Formula & Symmetry & Case & Method & Remark & Result \\
\hline
hydroxylated α-Al$_{2}$O$_{3}$(0001) slab bearing 15.3 bridging OH per square nanometer of surface & - & band of the symmetric C-H stretch of CH3 bonded to C (one mode per cell) at the reacting site after the step O-SiMe3* + ZnEt2 → O-ZnEt* + SiMe3Et (earlier: SiMe3(NMe2) binds at O-H and loses NMe2 as HNMe2), 1.4 nm² surface cell & PBEsol & such values missed their lab check in r2SCAN+rVV10; another conformer than in r2SCAN+rVV10; the product may have lower forms & harmonic wavenumber 2918 cm-1 \\
hydroxylated α-cristobalite SiO$_{2}$(101) (single silanols, 4.9 OH/nm²) & - & gain peak (mostly the O-H stretch of hydrogen-bonded OH bonded to Si) in the infrared difference spectrum (after less before, reacting groups only, field normal to the surface, 20 cm-1 line width) of the step O-Mo(NMe2)3* → O-MoH(NMe2)2* + MeN=CH2 (earlier: Mo(NMe2)4 binds at O-H and loses NMe2 as HNMe2), 1.6 nm² surface cell & r²SCAN+rVV10 & such values missed their lab check in r2SCAN+rVV10; the product may have lower forms & harmonic wavenumber 3447 cm-1 \\
pristine Ru(0001) & - & band of the Si-F stretch of F bonded to Ru and Si (mixed with the Si-F stretch of F bonded to Si; one mode per cell) at the reacting site before the step F* + SiF3* → SiF4 (earlier: SiF4 dissociates at its bond to F), 1.0 nm² surface cell & r²SCAN+rVV10 & such values missed their lab check in r2SCAN+rVV10 & harmonic wavenumber 727 cm-1 \\
hafnium silicate & I4$_{1}$/amd & nearest-neighbor Al$_\text{Si}$–V$_\text{O}$ pair, charge +1, Cs symmetry, local vibrational mode: the 2nd highest of 2, mostly of atoms other than the defect's Al, in a phonon gap & r²SCAN & its lab check passed, but had no case like this & harmonic wavenumber 850 cm-1 \\
amorphous InGaZnO4 with 6.9 OH per nm² & - & band of the O-H stretch of hydrogen-bonded OH bonded to Ga (one mode per cell) at the reacting site after the step O-H* + Si(OEt)4 → O-Si(OEt)3* + EtOH, 1.2 nm² cell & r²SCAN+rVV10 & such values missed their lab check in r2SCAN+rVV10; one small patch, and a learned potential made the glass; the product may have lower forms & harmonic wavenumber 3636 cm-1; vibrational wavenumber in the harmonic approximation with hydrogen exchanged for deuterium 2648 cm-1 \\
β-Si$_{3}$N$_{4}$(0001) (NH$_{2}$: 6.0 nm⁻², NH: 6.0 nm⁻²) & - & band of the symmetric C-H stretch of CH3 bonded to N (2 modes per cell) at the reacting site after the step N-Hf(NH2)(NMe2)2* + NH3 → N-Hf(NH2)2(NMe2)* + HNMe2 (earlier: Hf(NMe2)4 binds at N-H and loses NMe2 as HNMe2, then NH3 replaces the grafted group's NMe2 with NH2, releasing HNMe2), 1.5 nm² surface cell & rev-vdW-DF2 & such values missed their lab check in r2SCAN+rVV10; the product may have lower forms & intensity-weighted average harmonic wavenumber 2830 cm-1 \\
otherwise Cl-covered Ge(001)-2×1 & - & band of the antisymmetric Si-H stretch of SiH3 bonded to Ge (2 modes per cell) at the reacting site after the step SiH4(g) → SiH3* + H* (at the two atoms of one dimer (bare Ge and bare Ge)), 2.6 nm² cell & PBEsol & the product may have lower forms & intensity-weighted average harmonic wavenumber 2186 cm-1 \\
hydroxylated m-HfO$_{2}$($\bar{1}$11) with 2.3 terminal and 2.3 bridging OH groups per nm² & - & band of the O-H stretch of hydrogen-bonded OH bonded to two Hf (the 3rd highest in wavenumber of 3 such; one mode per cell) at the reacting site after the step O-H* + TaCl5 → O-TaCl4* + HCl, 1.3 nm² surface cell & r²SCAN+rVV10 & such values missed their lab check in r2SCAN+rVV10; the product may have lower forms & harmonic wavenumber 3062 cm-1; vibrational wavenumber in the harmonic approximation with hydrogen exchanged for deuterium 2234 cm-1 \\
2H-tungsten disulfide & - & point defect C$_\text{S}$, 2H polytype, at the measured lattice, charge -2, C3v symmetry, local vibrational mode: the highest of 3, 2-fold degenerate & RPBE & - & harmonic wavenumber 632 cm-1 \\
zinc-blende GaP & F-43m & N on P's site next to a vacancy of P, charge +1, C1 symmetry, local vibrational mode: the 3rd highest of 3 & r²SCAN & - & harmonic wavenumber 433 cm-1; harmonic frequency calculated in the 64-atom host supercell with one k-point 431 cm-1; harmonic vibrational frequency with the defect's ¹⁴N replaced by ¹⁵N 421 cm-1 \\
OH-terminated 4H-SiC(0001) (one OH per surface Si atom) & - & band of the C-H stretch of CH3 bonded to N (one mode per cell) at the reacting site after the step O-H* + Hf(NMe2)4 → O-Hf(NMe2)3* + HNMe2, 1.0 nm² surface cell & r²SCAN+rVV10 & an idealized termination; the product may have lower forms & harmonic wavenumber 3149 cm-1; fundamental frequency in the Morse oscillator model 3026 cm-1; vibrational wavenumber in the harmonic approximation with hydrogen exchanged for deuterium 2323 cm-1 \\